When tetragonal ordered Mg₀.₅Zn₀.₅S (#115) is calculated with PET-OMAD-S (machine-learned potential), the mean atomic volume is 20.8 Å3/atom.